Simulation summary

We ran r2SCAN ΔSCF on r2SCAN+rVV10 geometries on a Cl atom (in Cl3HMoO; bonded to Mo, and to Hf of the surface; one of 2 alike) of the adsorbed product of the step O-MoCl4* + H2O → O-MoCl3(OH)* + HCl (earlier: MoCl5 binds at O-H and loses Cl as HCl) on hydroxylated monoclinic HfO2(-111), with 2.3 terminal OH and 2.3 bridging OH per nm² (coverage 0.76 per nm²) (remark: its lab check passed, but had no case like this; the product may have lower forms) and found that its Cl 2p3/2 binding energy (referenced to the vacuum level of the adsorbate-free surface, calibrated to one measured line) is 204.05 eV.